crystal & space group & functional & result \\
\hline
LiYC$_2$N$_4$ & Pbcn & r2SCAN+rVV10 & average volume per atom 12.8 Å3/atom \\
Ba$_2$PCl & R-3m & G0W0 with spin-orbit coupling & computed E$_{gap}$ 2.27 eV \\
Li$_4$CsCl$_5$ & Pmc2$_1$ & DFT-r2SCAN & formation energy from the elements -2.10 eV/atom \\
FeMnO$_4$ & Cmmm & DFT-r2SCAN & ρ$_{calc}$ 5.40 g/cm^3; energy above the convex hull of competing phases 17 meV atom⁻¹; cohesive energy of the solid 4.90 eV/atom; total DOS at the Fermi energy 0.11 per eV per atom \\